Calculated properties

- Ca<sub>4</sub>GeS<sub>5</sub>, (100) slab, ≈9-Å-thick layer with the outermost Ca substituted by Zn, indices in the ordered crystal's lattice basis: TM calculated E<sub>gap</sub> 2.23 eV
- Ta<sub>4</sub>SnC<sub>2</sub>As in P-6m2, #187, (11-20) facet, thickness t = 4.9 Å: HSE calculated E<sub>gap</sub> 0.00 eV
- ZrMn6Ge6 in P6/mmm, (10-11) surface, 3.8 Å film: GGA-PBEsol calculated E<sub>gap</sub> 0.00 eV
- CaCuO<sub>2</sub> in Cmmm, #65, (110) facet, thickness t = 8.1 Å: HSE calculated E<sub>gap</sub> 0.00 eV [measured: bulk CaCuO2 (P4/mmm): band gap 1.5 eV]